Calculated properties

formula	theory	remark	result
Fm-3m MgS(100) on Fd-3m MgSc2S4(110)	r2SCAN+rVV10	-	W_sep 0.468 J/m²; minimum atom–atom distance between film and substrate 2.55 Å; dipole-induced potential shift at the interface -0.313 eV
Zr5Al3C(10-10) on top of WN(10-12)	r2SCAN+rVV10	-	W_sep 4.02 J/m²; minimum atom–atom distance between film and substrate 2.17 Å; work function of the film minus that of the substrate 0.278 eV
Hf(0001) on top of PtSn(10-10)	r2SCAN+rVV10	-	W_sep 3.22 J/m²; minimum atom–atom distance between film and substrate 2.68 Å; work function of the film minus that of the substrate 0.161 eV
Fm-3m Pt(111) on C2/m HgCdO2(11-1)	r2SCAN+rVV10	this method failed a lab check: work of separation	W_sep 1.57 J/m²